DFT results

* bare Mo(110) surface relative to amorphous SiO<sub>2</sub> with 4.1 OH nm⁻², initial uptake of MoO2Cl2 after the inhibitor pivalic acid (100 Pa; a layer with a one-molecule gap in each cell wherever it stays), precursor at 10 Pa: transition-state theory on r2SCAN+rVV10 (no better than guessing on published processes) (remark: this method missed its lab check on sticking probabilities; first steps on ideal surfaces, not a film's selectivity; one patch of a glass that a learned potential made; the slab has a lower form; this approach missed its lab check on selectivity) decadic logarithm of the uptake rate ratio r(Mo(110))/r(SiO<sub>2</sub>) at 250 °C 5.2